DFT results

| formula | space group | system | functional | result |
|---|---|---|---|---|
| Zn2C | P6_3/mmc, No. 194 | on the lattice of Al2C | r²SCAN+SOC | density of states within about 0.2 eV of the Fermi energy 0.425 states/eV per atom |
| FeCa2O2F2 | I4/mmm, No. 139 | - | PBEsol | density of states within about 0.2 eV of the Fermi energy 0.316 states/eV per atom; spin polarisation in the vicinity of the Fermi level -56.73 %; largest single-site spin moment (m_max) 2.290 Bohr magnetons |